Crystal & Symmetry & System & Functional & Remark & Result \\
\hline
the reaction Ru(CH2CHCHCH2)(PhEt)* → Ru(CH2CHCHCH)(PhEt)* + H* on Ru(10-15) precovered with 5.9 NH per nm² & - & 1.69 nm² cell, PhEt: ethylbenzene & harmonic transition-state theory on optB88-vdW//rev-vdW-DF2 & the same calculation in rev-vdW-DF2 missed its lab check on clean surfaces' barriers; the layer rearranges into a higher form than its reference, and a lower one may exist; the search may have missed a lower arrangement of the layer; may be too fast, as any rise to the separated fragments isn't counted & log10(k$_1$/s⁻¹), forward step, T = 200 °C 4.9; log10(k$_1$/s⁻¹), forward step, T = 300 °C 6.3; log10(k$_1$/s⁻¹), forward step, T = 400 °C 7.3; log₁₀ of the reaction probability per gas-surface collision at 300 °C, without blocking by the layer 0.0 \\
cubic trimolybdenum silicide & Pm-3n, #223 & Ga$_{Si}$ & r2SCAN & - & Bader charge on Ga -0.31 e; local magnetic moment on Ga 0 μ_B; relaxation volume ΔV$_{rel}$ 1.9 Å3; nearest Ga–Mo separation 2.75 Å \\
Si(100)-(2×1):Cl with one Cl per dimer atom & - & etch step (*Si)2(*SiCl)Si• + PF5(g) → (*Si)2(*SiCl)SiF + PF4(g) (the dangling bond taking F from PF5), supercell cross-section 1.18 nm² & HSE06-D3(BJ)//r2SCAN+rVV10 with a ωB97M-V cluster correction & not checked against measurements & reactant adsorption energy (negative if bound) -0.23 eV; relative energy of the separated products (separated reactants = 0) -0.15 eV; reaction energy before product desorption (relative to isolated reactants) -0.41 eV; desorption energy of the gas-phase product 0.26 eV \\
amorphous mixed oxide of indium, gallium and zinc in the atomic proportions 3:2:1 & - & In atom (bonded to 6 O; 2.74 Å from the defect) at an O vacancy holding two H (charge +2; as one H on metal and a hydroxyl; the missing O was bonded to 1 In, 1 Ga and 1 Zn; nearest metals Zn at 1.9 Å, Ga at 1.9 Å, In at 2.3 Å, Ga at 3.3 Å and In at 3.7 Å) & r2SCAN & not checked against measurements; a learned potential made the glass; without the cell's charged background, about 0.2 eV higher per unit of positive charge; with the core hole its sign may differ & initial-state chemical shift of the In 1s binding energy from its mean in the defect-free film 0.09 eV; ΔE$_B$(In 1s, initial state) with respect to the same site in the defect-free cell -0.06 eV \\
reaction MoO2Cl2(g) + 3/2 H2(g) + NH3(g) → MoN(s) + 2 HCl(g) + 2 H2O(g) & - & - & RPBE//rev-vdW-DF2 & this method missed its lab check, putting depositions too far uphill & electronic reaction energy ΔE$_r$ 1.11 eV; Gibbs free energy change at 200 °C for gaseous reactants and products each at 1 bar 0.90 eV; Gibbs free energy change at 300 °C for gaseous reactants and products each at 1 bar 0.84 eV; Gibbs free energy change at 400 °C for gaseous reactants and products each at 1 bar 0.79 eV \\
amorphous ternary oxide containing indium and gallium in a mole ratio of 2 to 1 & - & In atom (bonded to 6 O; 3.45 Å from the defect) at an O vacancy holding one H (charge +1; as H on metal; the missing O was bonded to 2 In and 1 Ga; nearest metals Ga at 1.9 Å, In at 2.1 Å, In at 2.7 Å, In at 3.3 Å and In at 3.5 Å) & LAK on r2SCAN geometries & such values missed their lab check, which had only other elements; a learned potential made the glass & nuclear quadrupole interaction constant C_Q(¹¹⁵In) -216 MHz \\
one H2 molecule on free-standing pristine monolayer 1H-MoS2 & - & - & HSE06-D3(BJ) on r2SCAN+rVV10 geometries & r2SCAN+rVV10 missed its lab check on the few such cases measured; one such state, which may not be the lowest & reaction energy for dissociative chemisorption from the gas phase 2.71 eV \\
Hf$_{0.25}$Zr$_{0.75}$O$_2$ (Pca2₁) doped with Si at 3.12% of the cation sublattice & - & unstressed, disorder represented by a single Zr$_{24}$Hf$_7$SiO$_{64}$ quasirandom cell & r2SCAN+rVV10 & - & crystallographic density 6.934 g/cm³; effective polar optical phonon frequency 295 cm^-1 \\
NbN & Fm-3m & under a constant hydrostatic pressure of 4 GPa, in tension along [100], other stresses relaxed, stress and strain counted from the hydrostatic state & r2SCAN & in r2SCAN the structure is unstable, or nearly so, even before it's strained & true tensile stress σ at ε = 1% 6.41 GPa; true tensile stress σ at ε = 2.5% 14.3 GPa; true tensile stress σ at ε = 5% 23.7 GPa; true tensile stress σ at ε = 7.5% 28.9 GPa; true tensile stress σ at ε = 10% 32.2 GPa; true tensile stress σ at ε = 12.5% 33.1 GPa \\
cubic ruthenium monosilicide & Pm-3m, #221 & vacancy-mediated Cd diffusion, on the Si sublattice, in a pair with one Si vacancy & PBEsol on r2SCAN geometries & not checked against measurements; activation energies built on it missed their lab check & E$_m$ (3D) 2.21 eV; highest saddle-point energy for solute jumps, relative to the most stable solute–vacancy pair 2.21 eV \\
the reaction SiBr2* → SiBr* + Br* on Sc/Si-terminated ScSi(010) (axes c < a < b) & - & - & harmonic transition-state theory on RPBE//rev-vdW-DF2 & an adsorbate has partly split; no saddle was found on the path & 300 °C reverse rate constant per site at unit coverages, log10(k/s⁻¹) 1.4 \\
cubic palladium & Fm-3m, #225 & F$_{i}$, energetically preferred site, F with 4 neighboring Pd & r2SCAN & run without spin, though r2SCAN would give the crystal moments & nearest F–Pd separation 2.06 Å; distance between the F atom and the closest Pd site of the perfect lattice 1.69 Å \\
polar Pca2₁ phase of HfO$_2$ with 6.25 cat.% Ho and compensating vacancies on 1.56% of O sites & - & fully relaxed, one Hf$_{30}$Ho$_2$O$_{63}$ SQS, lowest unconstrained polarization switching pathway found for 32 f.u. & PBEsol & not checked against measurements & barrier height for polarization switching 50.3 meV per formula unit \\
wurtzite AlN & P63mc & Ge on Al's site next to a vacancy of N, net spin 0 μB at charge -2 and 1 μB at charge -3 & HSE06 & - & ε(2−/3−) − E$_v$ 4.78 eV; E$_c$ − ε(2−/3−) 0.81 eV \\
β-trisilicon tetranitride & - & Ge$_{Si}$-C$_{Si}$, charge +1, spin 1/2, about C1 symmetry, nucleus: Si with 4 N at 1.72 to 1.73 Å, 1.72 Å from the atom with the most spin & PBEsol on HSE06 geometries & - & local spin population from Voronoi analysis 0.011 electrons \\
Nb_Mo in the outermost atomic layer of Mo(100) & - & - & rev-vdW-DF2 & this method missed its lab check on pure metals; a whole plane shifted sideways, so it may depend on the slab's size & substitution energy E$_{sub}$ (Nb on the Mo site, elemental solid reference states) -0.50 eV; segregation energy E$_{seg}$ with respect to the same type of site at a depth of 4.6 Å (negative if this site is favoured) -0.29 eV \\
amorphous ternary oxide containing indium and gallium in a mole ratio of 1 to 1 & - & O atom (neighbours Ga at 1.82 Å (which has 4 O), Ga at 2.08 Å (4 O), In at 2.15 Å (6 O), In at 2.27 Å (6 O); 2.36 Å from the defect) at an O vacancy (charge 0; the missing O was bonded to 1 In and 2 Ga; nearest metals In at 1.5 Å, Ga at 1.8 Å, Ga at 2.5 Å, Ga at 3.0 Å and Ga at 3.6 Å) & LAK on r2SCAN geometries & such values missed their lab check; a learned potential made the glass & NQCC C_Q for ¹⁷O -3.25 MHz; quadrupole asymmetry parameter η 0.18 \\
CdF$_2$(111) & - & reaction CdI* + F* → Cd vacancy + CdFI(g) at a top Cd atom (originally bonded to 7 F), 1.50 nm^2 surface supercell & ωB97M-V//r2SCAN+rVV10 & not checked against measurements & energy cost of releasing the etch product from the surface into the gas phase 4.59 eV \\
orthorhombic hafnium(IV) oxide & Pca2$_1$, #29 & V$_{O}$-Si$_{Hf}$, charge +1, at a 4-fold site of O, C1 symmetry, atom: the defect's Si, with 6 O as neighbours & r2SCAN & - & ω$_E$ (stiffest axis, all other atoms clamped) 516 cm^-1; Einstein-oscillator wavenumber ν̃_E for one atom vibrating along its second-stiffest axis in an otherwise rigid lattice 445 cm^-1; single-atom vibrational frequency in the softest direction with all other atoms frozen 404 cm^-1 \\
trigonal tantalum heminitride & P-3m1, #164 & random distribution of Ru on the Ta sublattice, 12.1 defects per 100 lattice sites, i.e. 18% of the Ta sublattice & PBEsol & - & d$_{min}$(Ru–Ru) 2.64 Å; minimum interatomic distance r$_{min}$ for Ru-N pairs 2.01 Å; minimum interatomic distance r$_{min}$ for Ru-Ta pairs 2.42 Å; d$_{min}$(N–N) 2.80 Å; minimum interatomic distance r$_{min}$ for N-Ta pairs 1.97 Å; d$_{min}$(Ta–Ta) 2.83 Å \\
electron-induced loss of a singly charged chlorine cation from gas-phase MnCl(CO)3 leaving neutral Mn(CO)3 and 2 free electrons & - & - & CCSD(T)//ωB97X-D3(BJ) & not checked against measurements; some of this molecule's thresholds have a large triples correction; spin-contaminated & 0 K thermochemical threshold energy 17.47 eV \\
bare (110) surface of rutile GeO$_2$ & - & recoil ejection of Ge from the surface, individual trajectory of germanium recoiling perpendicularly outward from 1.09 Å below the slab's highest atom, initial kinetic energy 9.053 eV, 6 Ge–O bonds to the surface, 0 K, 1.07 nm² cell & r2SCAN molecular dynamics & may be off, as the trajectory didn't conserve energy well & ΔE$_{pot}$ at 195.11 fs 7.52 eV \\
rutile SnO2 & P42/mnm & Tc on Sn's site, charge +2, spin 1/2, about D2h symmetry, nucleus: O with 3 Sn at 2.05 to 2.07 Å, 3.62 Å from the atom with the most spin, mean of 4 alike & PBEsol on HSE06 geometries & - & ¹⁷O isotropic hyperfine coupling constant -1.03 MHz; ¹⁷O dipolar hyperfine coupling T (A∥ = a$_{iso}$ + 2T) -0.52 MHz; nuclear quadrupole coupling constant of ¹⁷O 6.61 MHz; local spin population from Voronoi analysis 0.002 electrons \\
an extra O atom in amorphous TaB2 & - & in one cell, at the highest saddle of the easiest endless path, with nearby atoms Ta 1.86, Ta 1.95, B 2.19 Å away, without zero-point energy & RPBE on rescaled r2SCAN geometries & not checked against measurements; one hop may have a higher saddle; for H in metallic glasses such barriers are mostly above the measured ones; a learned potential made the glass & activation energy for permeation per atom relative to triplet O$_2$ gas 1.50 eV; diffusion barrier 3.60 eV \\